Relaxed structures from a DFT study of these cases:
- a 2-atom Rh cluster on bare monoclinic WO3(001)
- a single Rh adatom on bare monoclinic WO3(001)
- a 3-atom Rh cluster on bare monoclinic WO3(001)
- a 4-atom Rh cluster on bare monoclinic WO3(001)
- a 5-atom Rh cluster on bare monoclinic WO3(001)
- a 6-atom Rh cluster on bare monoclinic WO3(001)

They can include metastable forms and reference structures, such as a clean host or a free molecule. Learned potentials proposed many of the starting structures, and made any amorphous part.

A slab (O96Rh3W32, net moment 1 μB), relaxed in r2SCAN+rVV10 with the first 64 atoms held:
131
Lattice="10.4162 0 0 -0.0416 10.4161 0 0 0 34.3" pbc="T T F"
O 4.424 1.112 2
O 9.318 1.441 2.007
O 9.612 6.32 2
O 4.089 6.649 2.007
W 4.149 1.048 3.661
W 9.276 1.123 3.662
O 8.126 4.812 3.746
O 2.88 4.854 3.699
W 4.048 6.331 3.662
W 9.336 6.256 3.661
O 2.897 10.02 3.746
O 8.067 10.062 3.699
O 2.665 2.281 3.782
O 5.56 5.126 3.781
O 7.852 7.489 3.782
O 0.332 10.335 3.781
O 7.857 2.3 4.171
O 0.109 2.528 4.24
O 5.28 2.56 4.194
O 0.368 5.108 4.168
O 2.628 7.508 4.171
O 5.297 7.736 4.24
O 0.051 7.768 4.194
O 5.555 10.316 4.168
W 1.564 3.659 4.407
W 6.673 3.763 4.408
W 6.751 8.867 4.407
W 1.444 8.971 4.408
O 9.296 0.739 5.964
O 3.805 1.02 5.976
O 4.067 5.947 5.964
O 8.992 6.228 5.976
O 1.916 3.687 6.095
O 6.723 4.072 6.104
O 7.103 8.895 6.095
O 1.494 9.28 6.104
W 4.214 0.994 7.665
W 9.344 1.102 7.664
O 0.459 2.131 7.727
O 5.624 2.179 7.666
O 8.207 2.538 7.728
O 0.05 4.708 7.725
W 9.402 6.202 7.665
W 4.115 6.31 7.664
O 5.646 7.339 7.727
O 0.395 7.387 7.666
O 2.978 7.746 7.728
O 5.237 9.916 7.725
O 3.039 2.491 8.233
O 5.211 4.751 8.222
O 2.626 5.152 8.223
O 8.226 7.699 8.233
O -0.018 9.959 8.222
O 7.813 10.36 8.223
W 1.601 3.622 8.293
W 6.707 3.694 8.293
O 7.883 5.107 8.284
W 6.788 8.83 8.293
W 1.478 8.902 8.293
O 2.654 10.315 8.284
O 4.554 1.029 9.857
O 9.432 1.367 9.868
O 9.741 6.237 9.857
O 4.203 6.575 9.868
O 6.748 3.258 9.977
O 1.176 3.595 9.984
O 1.517 8.48 9.985
O 6.374 8.8 9.99
W 9.452 0.907 11.544
O 3.04 4.72 11.494
W 4.224 6.103 11.548
W 9.328 6.208 11.544
O 8.244 9.923 11.51
W 4.136 1.013 11.554
O 2.715 2.154 11.561
O 8.328 4.674 11.629
O 5.75 5.091 11.613
O 7.901 7.339 11.568
O 0.517 10.304 11.644
O 3.082 9.898 11.672
O 7.97 2.087 12.106
O 5.301 2.505 12.103
O 0.483 5.142 12.133
O 2.741 7.311 12.126
O 0.06 7.71 12.092
W 6.705 8.828 12.15
O 5.672 10.337 12.133
O 0.127 2.444 12.192
W 6.83 3.516 12.183
W 1.516 3.628 12.165
O 5.319 7.643 12.202
W 1.585 8.72 12.199
O 9.398 0.526 13.702
O 3.815 1.083 13.703
O 4.164 5.642 13.662
O 9.005 6.221 13.748
O 1.978 3.611 13.848
O 7.229 8.789 13.822
O 6.903 3.873 13.887
O 1.56 9.033 13.927
O 5.381 9.938 15.248
W 9.484 0.847 15.393
W 4.19 1.1 15.4
W 4.372 5.992 15.36
W 9.316 6.171 15.442
O 5.657 7.282 15.395
O 2.933 7.431 15.447
O 0.473 2.075 15.552
O 5.687 2.127 15.638
O 0.177 4.785 15.569
O 8.358 2.328 15.734
O 0.304 7.345 15.843
W 6.767 8.803 16.009
O 0.133 9.938 16.032
O 2.82 10.169 15.972
O 3.072 2.377 16.081
W 1.522 3.57 16.125
O 5.468 4.71 16.055
O 2.86 4.975 16.145
O 8.166 7.557 16.081
O 7.957 10.239 16.069
W 6.95 3.467 16.24
O 8.107 4.975 16.208
W 1.606 8.688 16.156
Rh 4.406 9.454 17.018
Rh 2.926 6.735 17.333
O 6.244 8.765 17.717
O 1.201 3.534 17.788
O 6.876 3.184 17.903
O 1.46 8.991 17.962
Rh 3.065 8.555 18.89

A slab (O96Rh3W32, net moment 1.9 μB), relaxed in r2SCAN+rVV10 with the first 64 atoms held:
131
Lattice="10.4162 0 0 -0.0416 10.4161 0 0 0 34.3" pbc="T T F"
O 4.424 1.112 2
O 9.318 1.441 2.007
O 9.612 6.32 2
O 4.089 6.649 2.007
W 4.149 1.048 3.661
W 9.276 1.123 3.662
O 8.126 4.812 3.746
O 2.88 4.854 3.699
W 4.048 6.331 3.662
W 9.336 6.256 3.661
O 2.897 10.02 3.746
O 8.067 10.062 3.699
O 2.665 2.281 3.782
O 5.56 5.126 3.781
O 7.852 7.489 3.782
O 0.332 10.335 3.781
O 7.857 2.3 4.171
O 0.109 2.528 4.24
O 5.28 2.56 4.194
O 0.368 5.108 4.168
O 2.628 7.508 4.171
O 5.297 7.736 4.24
O 0.051 7.768 4.194
O 5.555 10.316 4.168
W 1.564 3.659 4.407
W 6.673 3.763 4.408
W 6.751 8.867 4.407
W 1.444 8.971 4.408
O 9.296 0.739 5.964
O 3.805 1.02 5.976
O 4.067 5.947 5.964
O 8.992 6.228 5.976
O 1.916 3.687 6.095
O 6.723 4.072 6.104
O 7.103 8.895 6.095
O 1.494 9.28 6.104
W 4.214 0.994 7.665
W 9.344 1.102 7.664
O 0.459 2.131 7.727
O 5.624 2.179 7.666
O 8.207 2.538 7.728
O 0.05 4.708 7.725
W 9.402 6.202 7.665
W 4.115 6.31 7.664
O 5.646 7.339 7.727
O 0.395 7.387 7.666
O 2.978 7.746 7.728
O 5.237 9.916 7.725
O 3.039 2.491 8.233
O 5.211 4.751 8.222
O 2.626 5.152 8.223
O 8.226 7.699 8.233
O -0.018 9.959 8.222
O 7.813 10.36 8.223
W 1.601 3.622 8.293
W 6.707 3.694 8.293
O 7.883 5.107 8.284
W 6.788 8.83 8.293
W 1.478 8.902 8.293
O 2.654 10.315 8.284
O 4.554 1.029 9.857
O 9.432 1.367 9.868
O 9.741 6.237 9.857
O 4.203 6.575 9.868
O 6.753 3.245 9.976
O 1.209 3.592 9.999
O 1.526 8.453 9.982
O 6.374 8.803 9.986
W 9.459 0.944 11.547
O 8.216 9.942 11.549
W 4.192 1.017 11.553
O 2.727 2.131 11.612
O 3.029 4.736 11.575
O 8.299 4.691 11.643
O 5.71 5.046 11.597
W 4.248 6.156 11.552
W 9.357 6.235 11.56
O 7.906 7.358 11.559
O 3.083 9.891 11.605
O 0.479 10.258 11.591
O 7.982 2.09 12.134
O 5.315 2.468 12.095
O 0.095 7.686 12.106
W 1.627 8.763 12.131
O 5.637 10.293 12.148
O 0.158 2.408 12.191
W 6.847 3.545 12.176
W 1.567 3.623 12.159
O 0.445 5.077 12.162
O 2.749 7.305 12.151
O 5.337 7.614 12.188
W 6.759 8.828 12.174
O 9.433 0.443 13.7
O 4.281 5.638 13.72
O 8.854 6.223 13.723
O 3.819 0.958 13.774
O 1.674 9.222 13.85
O 2.02 3.554 13.883
O 6.818 3.856 13.892
O 7.179 8.778 13.87
O 0.51 7.301 14.859
O 0.211 4.699 15.284
W 9.436 0.806 15.377
W 4.378 5.998 15.401
W 9.414 6.094 15.368
W 4.12 0.855 15.463
O 3.185 7.523 15.528
O 0.449 2.009 15.58
O 8.288 2.262 15.563
O 5.76 7.207 15.579
O 5.336 9.874 15.606
O 5.591 2.04 15.769
W 1.5 8.549 15.834
W 1.584 3.478 15.952
O 3.026 2.304 16.14
O 5.422 4.671 16.142
O 8.127 4.891 16.053
O 2.83 5.021 16.102
O 0.086 9.869 16.083
O 2.782 10.102 16.062
O 7.978 10.2 16.11
W 6.888 3.411 16.172
O 8.32 7.521 16.198
W 6.768 8.752 16.158
Rh 2.324 6.687 17.268
Rh 9.992 7.867 17.35
O 1.038 3.787 17.598
O 7.016 3.161 17.839
O 1.476 8.426 17.806
O 6.431 8.709 17.815
Rh 0.366 5.673 18.183

A slab (O96Rh3W32, net moment 0.5 μB), relaxed in r2SCAN+rVV10 with the first 64 atoms held:
131
Lattice="10.4162 0 0 -0.0416 10.4161 0 0 0 34.3" pbc="T T F"
O 4.424 1.112 2
O 9.318 1.441 2.007
O 9.612 6.32 2
O 4.089 6.649 2.007
W 4.149 1.048 3.661
W 9.276 1.123 3.662
O 8.126 4.812 3.746
O 2.88 4.854 3.699
W 4.048 6.331 3.662
W 9.336 6.256 3.661
O 2.897 10.02 3.746
O 8.067 10.062 3.699
O 2.665 2.281 3.782
O 5.56 5.126 3.781
O 7.852 7.489 3.782
O 0.332 10.335 3.781
O 7.857 2.3 4.171
O 0.109 2.528 4.24
O 5.28 2.56 4.194
O 0.368 5.108 4.168
O 2.628 7.508 4.171
O 5.297 7.736 4.24
O 0.051 7.768 4.194
O 5.555 10.316 4.168
W 1.564 3.659 4.407
W 6.673 3.763 4.408
W 6.751 8.867 4.407
W 1.444 8.971 4.408
O 9.296 0.739 5.964
O 3.805 1.02 5.976
O 4.067 5.947 5.964
O 8.992 6.228 5.976
O 1.916 3.687 6.095
O 6.723 4.072 6.104
O 7.103 8.895 6.095
O 1.494 9.28 6.104
W 4.214 0.994 7.665
W 9.344 1.102 7.664
O 0.459 2.131 7.727
O 5.624 2.179 7.666
O 8.207 2.538 7.728
O 0.05 4.708 7.725
W 9.402 6.202 7.665
W 4.115 6.31 7.664
O 5.646 7.339 7.727
O 0.395 7.387 7.666
O 2.978 7.746 7.728
O 5.237 9.916 7.725
O 3.039 2.491 8.233
O 5.211 4.751 8.222
O 2.626 5.152 8.223
O 8.226 7.699 8.233
O -0.018 9.959 8.222
O 7.813 10.36 8.223
W 1.601 3.622 8.293
W 6.707 3.694 8.293
O 7.883 5.107 8.284
W 6.788 8.83 8.293
W 1.478 8.902 8.293
O 2.654 10.315 8.284
O 4.554 1.029 9.857
O 9.432 1.367 9.868
O 9.741 6.237 9.857
O 4.203 6.575 9.868
O 6.741 3.272 9.987
O 1.208 3.594 9.999
O 1.503 8.489 9.998
O 6.405 8.791 10.003
W 9.388 6.214 11.548
W 4.196 1.017 11.562
W 9.44 0.978 11.556
O 2.726 2.146 11.617
O 3.047 4.731 11.577
O 8.315 4.69 11.644
W 4.224 6.179 11.554
O 7.907 7.318 11.634
O 8.232 9.93 11.571
O 5.704 5.071 11.653
O 3.056 9.895 11.653
O 0.472 10.279 11.692
O 7.956 2.096 12.091
O 5.316 2.477 12.124
O 0.464 5.106 12.101
O 2.719 7.31 12.1
O 0.068 7.695 12.114
O 5.655 10.291 12.133
O 0.14 2.438 12.169
W 1.575 3.625 12.152
W 6.838 3.577 12.176
O 5.323 7.64 12.176
W 1.599 8.773 12.169
W 6.772 8.817 12.152
O 9.369 0.592 13.715
O 3.785 0.936 13.672
O 4.164 5.766 13.736
O 9.072 6.12 13.827
O 1.898 3.661 13.891
O 6.924 3.917 13.89
O 7.198 8.731 13.876
O 1.605 9.011 13.953
W 4.35 1.057 15.316
O 5.373 9.836 15.284
W 9.48 0.914 15.395
O 5.839 2.061 15.399
W 4.241 6.061 15.425
O 0.551 2.056 15.5
W 9.327 6.114 15.518
O 5.68 7.217 15.641
O 3.081 7.548 15.697
O 8.407 2.405 15.775
O 3.272 2.542 15.82
O 0.399 7.245 15.828
O 0.113 4.677 15.875
O 5.337 4.653 16.027
W 1.556 8.676 16.018
W 6.852 8.759 16.006
O 0.102 9.93 16.017
O 2.764 10.255 15.991
O 7.965 10.26 16.018
W 1.606 3.568 16.057
O 2.76 5.066 16.125
W 6.884 3.521 16.183
O 8.276 7.575 16.162
O 8.008 5.022 16.268
Rh 4.361 9.706 17.139
Rh 2.985 1.327 17.579
O 1.591 3.1 17.75
O 6.242 8.934 17.669
O 6.72 3.126 17.82
O 1.707 8.737 17.808
Rh 2.769 9.728 19.038

A slab (O96Rh3W32, net moment 0.5 μB), relaxed in r2SCAN+rVV10 with the first 64 atoms held:
131
Lattice="10.4162 0 0 -0.0416 10.4161 0 0 0 34.3" pbc="T T F"
O 4.424 1.112 2
O 9.318 1.441 2.007
O 9.612 6.32 2
O 4.089 6.649 2.007
W 4.149 1.048 3.661
W 9.276 1.123 3.662
O 8.126 4.812 3.746
O 2.88 4.854 3.699
W 4.048 6.331 3.662
W 9.336 6.256 3.661
O 2.897 10.02 3.746
O 8.067 10.062 3.699
O 2.665 2.281 3.782
O 5.56 5.126 3.781
O 7.852 7.489 3.782
O 0.332 10.335 3.781
O 7.857 2.3 4.171
O 0.109 2.528 4.24
O 5.28 2.56 4.194
O 0.368 5.108 4.168
O 2.628 7.508 4.171
O 5.297 7.736 4.24
O 0.051 7.768 4.194
O 5.555 10.316 4.168
W 1.564 3.659 4.407
W 6.673 3.763 4.408
W 6.751 8.867 4.407
W 1.444 8.971 4.408
O 9.296 0.739 5.964
O 3.805 1.02 5.976
O 4.067 5.947 5.964
O 8.992 6.228 5.976
O 1.916 3.687 6.095
O 6.723 4.072 6.104
O 7.103 8.895 6.095
O 1.494 9.28 6.104
W 4.214 0.994 7.665
W 9.344 1.102 7.664
O 0.459 2.131 7.727
O 5.624 2.179 7.666
O 8.207 2.538 7.728
O 0.05 4.708 7.725
W 9.402 6.202 7.665
W 4.115 6.31 7.664
O 5.646 7.339 7.727
O 0.395 7.387 7.666
O 2.978 7.746 7.728
O 5.237 9.916 7.725
O 3.039 2.491 8.233
O 5.211 4.751 8.222
O 2.626 5.152 8.223
O 8.226 7.699 8.233
O -0.018 9.959 8.222
O 7.813 10.36 8.223
W 1.601 3.622 8.293
W 6.707 3.694 8.293
O 7.883 5.107 8.284
W 6.788 8.83 8.293
W 1.478 8.902 8.293
O 2.654 10.315 8.284
O 4.554 1.029 9.857
O 9.432 1.367 9.868
O 9.741 6.237 9.857
O 4.203 6.575 9.868
O 6.754 3.263 9.993
O 1.203 3.604 10
O 1.504 8.45 9.98
O 6.399 8.798 10.003
W 9.466 0.954 11.548
W 9.383 6.23 11.548
W 4.171 1.012 11.55
O 2.725 2.169 11.582
O 3.032 4.737 11.597
O 5.702 5.044 11.624
W 4.232 6.17 11.552
O 7.912 7.334 11.614
O 3.058 9.89 11.584
O 8.215 9.947 11.576
O 0.475 10.257 11.613
O 8.307 4.701 11.662
O 7.979 2.101 12.143
O 5.326 2.459 12.141
O 0.448 5.096 12.118
O 2.744 7.301 12.124
O 0.078 7.68 12.13
O 0.15 2.417 12.17
W 1.564 3.628 12.159
W 6.843 3.557 12.16
O 5.336 7.622 12.177
W 1.616 8.762 12.171
W 6.763 8.823 12.157
O 5.626 10.279 12.156
O 3.621 0.933 13.626
O 9.506 0.466 13.715
O 4.231 5.711 13.722
O 1.857 3.639 13.917
O 6.902 3.954 13.895
O 9.036 6.173 13.867
O 7.216 8.713 13.87
O 1.649 9.097 13.894
O 5.383 9.861 15.081
W 4.255 0.834 15.239
O 5.734 2.09 15.239
W 9.526 0.792 15.396
W 4.24 6.042 15.405
O 0.474 2.085 15.587
O 8.391 2.349 15.612
W 9.331 6.226 15.551
O 5.672 7.226 15.641
O 3.099 7.528 15.628
O 0.393 7.336 15.711
O 3.126 2.397 15.812
O 0.112 4.761 15.943
W 6.98 3.474 15.986
W 1.563 3.567 16.034
W 6.733 8.793 15.986
O 7.995 10.234 15.998
O 5.322 4.646 16.101
O 2.773 5.04 16.055
O 0.216 9.948 16.111
O 8.01 4.982 16.229
O 8.212 7.583 16.244
W 1.68 8.674 16.169
O 2.958 10.166 16.163
Rh 4.687 2.645 17.025
O 5.983 9.223 17.506
O 6.695 2.962 17.668
O 1.696 3.186 17.776
O 1.747 8.434 17.847
Rh 4.317 0.312 17.962
Rh 3.105 2.329 18.843

A slab (O96Rh3W32, net moment 2.2 μB), relaxed in PBEsol with the first 64 atoms held:
131
Lattice="10.4162 0 0 -0.0416 10.4161 0 0 0 34.3" pbc="T T F"
O 4.424 1.112 2
O 9.318 1.441 2.007
O 9.612 6.32 2
O 4.089 6.649 2.007
W 4.149 1.048 3.661
W 9.276 1.123 3.662
O 8.126 4.812 3.746
O 2.88 4.854 3.699
W 4.048 6.331 3.662
W 9.336 6.256 3.661
O 2.897 10.02 3.746
O 8.067 10.062 3.699
O 2.665 2.281 3.782
O 5.56 5.126 3.781
O 7.852 7.489 3.782
O 0.332 10.335 3.781
O 7.857 2.3 4.171
O 0.109 2.528 4.24
O 5.28 2.56 4.194
O 0.368 5.108 4.168
O 2.628 7.508 4.171
O 5.297 7.736 4.24
O 0.051 7.768 4.194
O 5.555 10.316 4.168
W 1.564 3.659 4.407
W 6.673 3.763 4.408
W 6.751 8.867 4.407
W 1.444 8.971 4.408
O 9.296 0.739 5.964
O 3.805 1.02 5.976
O 4.067 5.947 5.964
O 8.992 6.228 5.976
O 1.916 3.687 6.095
O 6.723 4.072 6.104
O 7.103 8.895 6.095
O 1.494 9.28 6.104
W 4.214 0.994 7.665
W 9.344 1.102 7.664
O 0.459 2.131 7.727
O 5.624 2.179 7.666
O 8.207 2.538 7.728
O 0.05 4.708 7.725
W 9.402 6.202 7.665
W 4.115 6.31 7.664
O 5.646 7.339 7.727
O 0.395 7.387 7.666
O 2.978 7.746 7.728
O 5.237 9.916 7.725
O 3.039 2.491 8.233
O 5.211 4.751 8.222
O 2.626 5.152 8.223
O 8.226 7.699 8.233
O -0.018 9.959 8.222
O 7.813 10.36 8.223
W 1.601 3.622 8.293
W 6.707 3.694 8.293
O 7.883 5.107 8.284
W 6.788 8.83 8.293
W 1.478 8.902 8.293
O 2.654 10.315 8.284
O 4.554 1.029 9.857
O 9.432 1.367 9.868
O 9.741 6.237 9.857
O 4.203 6.575 9.868
O 6.746 3.275 9.99
O 1.242 3.588 10.017
O 1.519 8.485 10
O 6.406 8.801 10
W 4.238 1.004 11.568
W 9.428 0.991 11.565
O 3.023 4.761 11.623
O 5.687 5.056 11.65
W 4.223 6.205 11.57
W 9.396 6.221 11.575
O 7.934 7.377 11.61
O 3.066 9.924 11.634
O 8.212 9.964 11.599
O 0.455 10.263 11.64
O 2.754 2.147 11.67
O 8.28 4.719 11.663
O 7.987 2.128 12.113
O 5.329 2.465 12.099
O 0.437 5.062 12.148
O 2.758 7.343 12.132
O 0.113 7.672 12.123
W 1.603 8.811 12.133
O 5.639 10.285 12.13
O 0.169 2.41 12.186
W 1.601 3.603 12.16
W 6.825 3.594 12.189
O 5.349 7.623 12.179
W 6.793 8.81 12.196
O 9.416 0.516 13.733
O 4.282 5.72 13.749
O 8.861 6.218 13.742
O 3.884 0.962 13.813
O 1.998 3.563 13.921
O 6.819 3.843 13.923
O 7.138 8.778 13.917
O 1.667 9.222 13.877
O 0.47 7.347 14.902
O 0.207 4.721 15.286
W 9.422 0.834 15.423
W 4.365 6.031 15.446
W 9.416 6.11 15.393
W 4.136 0.879 15.515
O 3.159 7.552 15.542
O 0.436 2.032 15.645
O 8.281 2.285 15.652
O 5.741 7.238 15.697
O 5.333 9.897 15.727
O 5.591 2.062 15.836
W 1.495 8.603 15.848
W 1.583 3.497 15.945
O 8.118 4.919 16.08
O 2.82 5.059 16.136
O 0.079 9.895 16.127
O 2.763 10.121 16.078
O 7.976 10.211 16.141
O 3.023 2.32 16.172
W 6.88 3.446 16.221
O 5.412 4.687 16.151
W 6.774 8.764 16.243
O 8.335 7.538 16.273
Rh 2.315 6.725 17.259
Rh 9.997 7.878 17.413
O 1.018 3.882 17.593
O 1.474 8.438 17.841
O 6.99 3.229 17.902
O 6.481 8.742 17.915
Rh 0.356 5.702 18.155

A slab (O96Rh3W32, net moment 2.2 μB), relaxed in rev-vdW-DF2 with the first 64 atoms held:
131
Lattice="10.4162 0 0 -0.0416 10.4161 0 0 0 34.3" pbc="T T F"
O 4.424 1.112 2
O 9.318 1.441 2.007
O 9.612 6.32 2
O 4.089 6.649 2.007
W 4.149 1.048 3.661
W 9.276 1.123 3.662
O 8.126 4.812 3.746
O 2.88 4.854 3.699
W 4.048 6.331 3.662
W 9.336 6.256 3.661
O 2.897 10.02 3.746
O 8.067 10.062 3.699
O 2.665 2.281 3.782
O 5.56 5.126 3.781
O 7.852 7.489 3.782
O 0.332 10.335 3.781
O 7.857 2.3 4.171
O 0.109 2.528 4.24
O 5.28 2.56 4.194
O 0.368 5.108 4.168
O 2.628 7.508 4.171
O 5.297 7.736 4.24
O 0.051 7.768 4.194
O 5.555 10.316 4.168
W 1.564 3.659 4.407
W 6.673 3.763 4.408
W 6.751 8.867 4.407
W 1.444 8.971 4.408
O 9.296 0.739 5.964
O 3.805 1.02 5.976
O 4.067 5.947 5.964
O 8.992 6.228 5.976
O 1.916 3.687 6.095
O 6.723 4.072 6.104
O 7.103 8.895 6.095
O 1.494 9.28 6.104
W 4.214 0.994 7.665
W 9.344 1.102 7.664
O 0.459 2.131 7.727
O 5.624 2.179 7.666
O 8.207 2.538 7.728
O 0.05 4.708 7.725
W 9.402 6.202 7.665
W 4.115 6.31 7.664
O 5.646 7.339 7.727
O 0.395 7.387 7.666
O 2.978 7.746 7.728
O 5.237 9.916 7.725
O 3.039 2.491 8.233
O 5.211 4.751 8.222
O 2.626 5.152 8.223
O 8.226 7.699 8.233
O -0.018 9.959 8.222
O 7.813 10.36 8.223
W 1.601 3.622 8.293
W 6.707 3.694 8.293
O 7.883 5.107 8.284
W 6.788 8.83 8.293
W 1.478 8.902 8.293
O 2.654 10.315 8.284
O 4.554 1.029 9.857
O 9.432 1.367 9.868
O 9.741 6.237 9.857
O 4.203 6.575 9.868
O 6.747 3.247 9.991
O 1.212 3.587 10.018
O 1.519 8.462 10.002
O 6.375 8.8 10.002
W 4.22 1.004 11.571
W 9.441 0.961 11.565
O 2.706 2.095 11.65
O 3.057 4.707 11.592
O 5.733 5.075 11.633
W 4.234 6.174 11.569
W 9.38 6.219 11.575
O 7.885 7.322 11.59
O 3.11 9.866 11.649
O 8.245 9.91 11.567
O 0.499 10.282 11.639
O 8.327 4.659 11.663
O 7.951 2.062 12.149
O 5.287 2.492 12.119
O 0.068 7.698 12.146
O 0.132 2.426 12.227
W 1.587 3.602 12.178
W 6.839 3.565 12.204
O 0.471 5.092 12.18
O 2.722 7.279 12.168
O 5.31 7.637 12.222
W 1.616 8.781 12.167
W 6.779 8.809 12.203
O 5.67 10.315 12.165
O 9.42 0.434 13.748
O 3.84 0.957 13.827
O 4.283 5.632 13.756
O 8.82 6.191 13.758
O 2.036 3.55 13.927
O 6.826 3.857 13.936
O 7.189 8.768 13.915
O 1.674 9.204 13.911
O 0.475 7.317 14.967
O 0.196 4.684 15.297
W 9.43 0.803 15.434
W 4.38 5.994 15.447
W 9.419 6.098 15.397
W 4.148 0.865 15.526
O 0.474 1.99 15.617
O 8.317 2.293 15.635
O 5.792 7.183 15.642
O 3.192 7.529 15.573
O 5.326 9.843 15.683
O 5.628 2.021 15.825
W 1.524 8.586 15.925
W 1.59 3.473 15.979
O 8.116 4.92 16.146
O 2.775 10.109 16.141
O 3.055 2.314 16.212
O 5.404 4.647 16.212
O 2.813 5.051 16.165
W 6.776 8.736 16.241
O 0.08 9.872 16.175
O 7.958 10.216 16.181
W 6.904 3.427 16.26
O 8.371 7.54 16.292
Rh 2.349 6.71 17.35
Rh 10.013 7.886 17.511
O 1.013 3.821 17.63
O 7.018 3.154 17.938
O 1.512 8.453 17.924
O 6.431 8.687 17.911
Rh 0.357 5.686 18.227

A slab (O96Rh3W32, net moment 0.7 μB), relaxed in PBEsol with the first 64 atoms held:
131
Lattice="10.4162 0 0 -0.0416 10.4161 0 0 0 34.3" pbc="T T F"
O 4.424 1.112 2
O 9.318 1.441 2.007
O 9.612 6.32 2
O 4.089 6.649 2.007
W 4.149 1.048 3.661
W 9.276 1.123 3.662
O 8.126 4.812 3.746
O 2.88 4.854 3.699
W 4.048 6.331 3.662
W 9.336 6.256 3.661
O 2.897 10.02 3.746
O 8.067 10.062 3.699
O 2.665 2.281 3.782
O 5.56 5.126 3.781
O 7.852 7.489 3.782
O 0.332 10.335 3.781
O 7.857 2.3 4.171
O 0.109 2.528 4.24
O 5.28 2.56 4.194
O 0.368 5.108 4.168
O 2.628 7.508 4.171
O 5.297 7.736 4.24
O 0.051 7.768 4.194
O 5.555 10.316 4.168
W 1.564 3.659 4.407
W 6.673 3.763 4.408
W 6.751 8.867 4.407
W 1.444 8.971 4.408
O 9.296 0.739 5.964
O 3.805 1.02 5.976
O 4.067 5.947 5.964
O 8.992 6.228 5.976
O 1.916 3.687 6.095
O 6.723 4.072 6.104
O 7.103 8.895 6.095
O 1.494 9.28 6.104
W 4.214 0.994 7.665
W 9.344 1.102 7.664
O 0.459 2.131 7.727
O 5.624 2.179 7.666
O 8.207 2.538 7.728
O 0.05 4.708 7.725
W 9.402 6.202 7.665
W 4.115 6.31 7.664
O 5.646 7.339 7.727
O 0.395 7.387 7.666
O 2.978 7.746 7.728
O 5.237 9.916 7.725
O 3.039 2.491 8.233
O 5.211 4.751 8.222
O 2.626 5.152 8.223
O 8.226 7.699 8.233
O -0.018 9.959 8.222
O 7.813 10.36 8.223
W 1.601 3.622 8.293
W 6.707 3.694 8.293
O 7.883 5.107 8.284
W 6.788 8.83 8.293
W 1.478 8.902 8.293
O 2.654 10.315 8.284
O 4.554 1.029 9.857
O 9.432 1.367 9.868
O 9.741 6.237 9.857
O 4.203 6.575 9.868
O 6.737 3.308 10.001
O 1.239 3.587 10.013
O 1.497 8.528 10.016
O 6.437 8.783 10.017
W 4.247 1.005 11.579
W 9.404 1.02 11.572
O 3.044 4.748 11.611
W 4.19 6.219 11.57
W 9.435 6.202 11.563
O 8.233 9.944 11.611
O 2.75 2.154 11.679
O 8.307 4.718 11.679
O 5.686 5.088 11.708
O 7.933 7.328 11.687
O 3.046 9.919 11.685
O 0.453 10.292 11.764
O 7.952 2.129 12.061
O 5.333 2.478 12.117
O 0.474 5.1 12.076
O 2.721 7.339 12.084
O 0.085 7.693 12.12
O 5.663 10.282 12.108
O 0.143 2.444 12.159
W 1.605 3.599 12.162
W 6.819 3.63 12.191
O 5.329 7.648 12.174
W 1.581 8.823 12.181
W 6.803 8.789 12.164
O 9.318 0.679 13.744
O 3.855 0.936 13.684
O 4.141 5.814 13.756
O 1.848 3.677 13.92
O 6.927 3.904 13.92
O 9.14 6.115 13.87
O 7.173 8.734 13.911
O 1.619 9.001 13.988
W 4.384 1.074 15.345
O 5.392 9.858 15.32
W 9.449 0.936 15.44
O 5.852 2.096 15.474
W 4.223 6.083 15.455
O 0.514 2.09 15.554
W 9.348 6.123 15.572
O 5.674 7.231 15.676
O 3.07 7.548 15.744
O 3.252 2.553 15.786
O 8.387 2.415 15.886
O 0.396 7.259 15.911
O 0.119 4.693 15.972
W 1.551 8.703 16.03
W 6.843 8.75 16.035
O 0.104 9.956 16.009
O 2.797 10.264 16.023
W 1.609 3.567 16.09
O 5.341 4.679 16.052
O 2.761 5.061 16.149
O 7.966 10.25 16.051
O 8.272 7.577 16.192
W 6.877 3.559 16.257
O 8.014 5.045 16.315
Rh 4.393 9.744 17.165
Rh 2.925 1.334 17.489
O 6.214 8.943 17.709
O 1.661 3.071 17.796
O 1.728 8.815 17.829
O 6.699 3.205 17.909
Rh 2.755 9.807 19.03
